Calculated properties

Pd7SeTe8 (space group Cm), far pair by PET-OMat-S (machine-learned potential) (remark: doubtful: the cell, or its vacuum, may be too small for this result) => interaction energy of the pair (negative for attraction) 0.011 eV
Li3SbNi2O6 (space group C2/m), (010) surface, 8.9 Å film by HISS => ionization potential 6.82 eV